Simulation summary

Q: What does HSE06 give for w-AlN:(Mg,O) with Mg substituting 4.17% of cations and O substituting 4.17% of anions (stress-free, one quasi-random Al46Mg2N46O2 cell, single domain) (remark: not checked against measurements)?
A: The elastic stiffness constant C11 is 392 GPa, the elastic stiffness constant C12 is 139 GPa, the elastic stiffness constant C13 is 110 GPa, the elastic stiffness constant C33 is 361 GPa and the elastic stiffness constant C44 is 119 GPa.

Q: What does LDA give for HfO2 (polar orthorhombic, No. 29) doped with Y on 6.25% of cation sites and F on 3.12% of anion sites (stress-free, one quasi-random Hf30Y2O62F2 cell, single domain, axis 1 the long one and 3 along the polarization as counted from fluorite) (remark: not checked against measurements)?
A: The elastic stiffness constant C11 is 413 GPa, the elastic stiffness constant C22 is 405 GPa, the elastic stiffness constant C33 is 393 GPa, the elastic stiffness constant C23 is 139 GPa, the elastic stiffness constant C13 is 132 GPa and the elastic stiffness constant C12 is 168 GPa.

Q: What does r2SCAN+rVV10 give for zirconium-doped Pca2_1 HfO2 (50% of cation sites) with the dopants filling neighbouring cation planes perpendicular to the polar c axis successively (stress-free, Hf16Zr16O64 cell, single domain, axis 1 the long one and 3 along the polarization as counted from fluorite) (remark: not checked against measurements)?
A: The elastic stiffness constant C11 is 397 GPa, the elastic stiffness constant C22 is 405 GPa, the elastic stiffness constant C33 is 391 GPa, the elastic stiffness constant C23 is 131 GPa, the elastic stiffness constant C13 is 116 GPa and the elastic stiffness constant C12 is 154 GPa.

Q: What does r2SCAN+rVV10 give for Ca and V co-doped wurtzite AlN (8.33% and 4.17% of cation sites, respectively) (stress-free, one quasi-random Al42Ca4V2N48 cell, single domain) (remark: not checked against measurements)?
A: The elastic stiffness constant C11 is 345 GPa, the elastic stiffness constant C12 is 136 GPa, the elastic stiffness constant C13 is 117 GPa, the elastic stiffness constant C33 is 308 GPa and the elastic stiffness constant C44 is 104 GPa.

Q: What does r2SCAN+rVV10 give for wurtzite AlN containing 20.8 at.% scandium relative to total cations (stress-free, one quasi-random Al38Sc10N48 cell, single domain)?
A: The elastic stiffness constant C11 is 343 GPa, the elastic stiffness constant C12 is 147 GPa, the elastic stiffness constant C13 is 127 GPa, the elastic stiffness constant C33 is 272 GPa and the elastic stiffness constant C44 is 107 GPa.

Task: estimate the LDA result for Zn and Si co-doped wurtzite GaN (8.33% and 8.33% of cation sites, respectively) (stress-free, one quasi-random Ga40Zn4Si4N48 cell, single domain) (remark: not checked against measurements).
Answer: elastic stiffness constant C11 362 GPa, elastic stiffness constant C12 138 GPa, elastic stiffness constant C13 102 GPa, elastic stiffness constant C33 400 GPa and elastic stiffness constant C44 94 GPa

Q: What does r2SCAN give for polar orthorhombic Hf0.5Zr0.5O2 (space group 29) with cation-site Sc at 18.8% and compensating O vacancies on 4.69% of the O sublattice (stress-free, one quasi-random Hf13Zr13Sc6O61 cell, single domain, axis 1 the long one and 3 along the polarization as counted from fluorite) (remark: not checked against measurements; the polar phase is strongly distorted; a more distorted form of the stress-free polar phase is lower)?
A: The elastic stiffness constant C11 is 302 GPa, the elastic stiffness constant C22 is 399 GPa, the elastic stiffness constant C33 is 403 GPa, the elastic stiffness constant C23 is 129 GPa, the elastic stiffness constant C13 is 88 GPa and the elastic stiffness constant C12 is 124 GPa.

Q: What does r2SCAN+rVV10 give for polar orthorhombic Hf0.5Zr0.5O2 (space group 29) with cation-site La at 18.8% and compensating O vacancies on 4.69% of the O sublattice (stress-free, one quasi-random Hf13Zr13La6O61 cell, single domain, axis 1 the long one and 3 along the polarization as counted from fluorite) (remark: not checked against measurements; the polar phase is strongly distorted)?
A: The elastic stiffness constant C11 is 306 GPa, the elastic stiffness constant C22 is 341 GPa, the elastic stiffness constant C33 is 331 GPa, the elastic stiffness constant C23 is 130 GPa, the elastic stiffness constant C13 is 122 GPa and the elastic stiffness constant C12 is 135 GPa.

Q: What does r2SCAN+rVV10 give for wurtzite GaN containing 16.7 at.% lutetium relative to total cations ((0001) film at 0% biaxial strain, one quasi-random Ga40Lu8N48 cell, single domain) (remark: not checked against measurements)?
A: The elastic stiffness constant C11 is 303 GPa, the elastic stiffness constant C12 is 136 GPa, the elastic stiffness constant C13 is 116 GPa, the elastic stiffness constant C33 is 296 GPa and the elastic stiffness constant C44 is 81 GPa.

Q: What does r2SCAN give for polar orthorhombic (Pca21) Hf0.5Zr0.5O2 with V on 6.25% of the cation sites and N on 3.12% of the anion sites (stress-free, one quasi-random Hf15Zr15V2O62N2 cell, single domain, axis 1 the long one and 3 along the polarization as counted from fluorite) (remark: not checked against measurements)?
A: The elastic stiffness constant C11 is 291 GPa, the elastic stiffness constant C22 is 380 GPa, the elastic stiffness constant C33 is 379 GPa, the elastic stiffness constant C23 is 124 GPa, the elastic stiffness constant C13 is 84 GPa and the elastic stiffness constant C12 is 112 GPa.

Task: estimate the LDA result for polar Pca2₁ HfO2 with cation-site fractions of 3.12% Sc and 3.12% Ta (stress-free, one quasi-random Hf30ScTaO64 cell, single domain, axis 1 the long one and 3 along the polarization as counted from fluorite) (remark: not checked against measurements).
Answer: elastic stiffness constant C11 429 GPa, elastic stiffness constant C22 417 GPa, elastic stiffness constant C33 402 GPa, elastic stiffness constant C23 140 GPa, elastic stiffness constant C13 134 GPa and elastic stiffness constant C12 172 GPa

Q: What does PBEsol give for Hf0.5Zr0.5O2 in the polar orthorhombic Pca2_1 structure with Nb replacing 12.5% of the cations and 3.12% of the cation sites left empty for charge compensation (stress-free, one quasi-random Zr14Hf13Nb4O64 cell, single domain, axis 1 the long one and 3 along the polarization as counted from fluorite) (remark: not checked against measurements)?
A: The elastic stiffness constant C11 is 326 GPa, the elastic stiffness constant C22 is 336 GPa, the elastic stiffness constant C33 is 331 GPa, the elastic stiffness constant C23 is 104 GPa, the elastic stiffness constant C13 is 89 GPa and the elastic stiffness constant C12 is 121 GPa.